crystal; system; functional; remark; result
4H-SiC; fluorine-for-carbon substitution adjacent to a vanadium-for-silicon substitution, 4H polytype, charge +1, spin 3/2, on the hexagonal site of C and the quasi-cubic site of Si, about C1 symmetry, nucleus: C with 3 Si at 1.85 to 1.86 Å and 1 V at 2.03 Å, 2.03 Å from the atom with the most spin; HSE06 hybrid DFT; "this charge is never the stable one; a state with opposed spins is lower; the ground state is unsure"; "isotropic ¹³C hyperfine coupling a -11.0 MHz; axial ¹³C hyperfine coupling b (A∥ = a + 2b) 0.25 MHz; net spin on the atom (in its Voronoi cell) -0.012 electrons; net s spin on the atom (in its PAW sphere) -0.005 electrons; net p spin on the atom (in its PAW sphere) -0.025 electrons"
diamond (C); substitutional nickel (Ni_C), charge 0, spin 1, about C3v symmetry, nucleus: C with 3 C at 1.49 to 1.52 Å and 1 Ni at 1.76 Å, 1.76 Å from the atom with the most spin, mean of 3 alike; r2SCAN on HSE06 geometries; in a test radical the isotropic part was over 25% off the all-electron value; "isotropic ¹³C hyperfine coupling a 28.0 MHz; axial ¹³C hyperfine coupling b (A∥ = a + 2b) 17.2 MHz"